Simulation summary

formula, symmetry, system, theory, remark, result
ScTaRuIr, F-43m, "Mo substituting for Ta, 1 in 8", PET-OMAD-S (machine-learned potential), -, energy of substitution 1.43 eV
FeAsSe, P21/c, "(010) surface, 14.5 Å film", HSE06, doubtful: it includes the strain energy of another functional's geometry, surface energy σ 1.13 J m-2
TiNb4, C2/m, "(100) surface, 13.4 Å film", r²SCAN+rVV10, doubtful: it includes the strain energy of another functional's geometry, surface energy σ 2.73 J m-2
Li2PbGeCl6, R3, "neutral Ge on the Li site (site 2 of 2), supercell of 40 atoms", DD-r²SCANH, -, theoretical largest energy gap near the Fermi level 3.814 eV; theoretical energy separation between the highest filled and lowest empty states 1.220 eV; total spin moment per cell 1 μB; highest spin moment of any atom 0.114 μB
Nb2Mo2S7Se, Pm, "neutral S vacancy (site 1 of 7), 24-atom cell", BEEF-vdW, -, density of states N(E) averaged over approximately E_F ± 0.4 eV 0.515 states/eV per atom
Mg2Pt, I4/mcm, "(101) slab, 10.5-Å-thick slab", PBEsol, -, theoretical band gap 0.00 eV
NbWMoSe6, Cm, "Bi substitutional on Se (site 3 of 6), sublattice concentration 1/18", r²SCAN+D3(BJ), -, cell length a 13.27 Å; cell length b 3.344 Å; cell length c 10.10 Å; ⟨d⟩ from the doped site to its 3 NNs 2.922 Å; relative change in mean atomic volume 1.781 %
YNi2Al3, P6/mmm, "neutral vacancy on the Y sublattice (6-fold site), 36-atom supercell, referenced to the pure elements", r²SCAN+SOC, -, formation energy E_f 3.66 eV